1. Si vacancy with 2 N in place of 2 C beside it near the interface of SiO2 on the polar faces of 4H-SiC, 3.2 Å into the 4H-SiC from interface 1, the Si face, (0001), of 4H-SiC against SiO2: DFT (r2SCAN) (remark: one site in one model; shallow levels aren't counted; a broken-symmetry spin state) stable charge with the Fermi level at the VBM of 4H-SiC 0.00 e, stable charge with the Fermi level at the CBM of 4H-SiC -2 e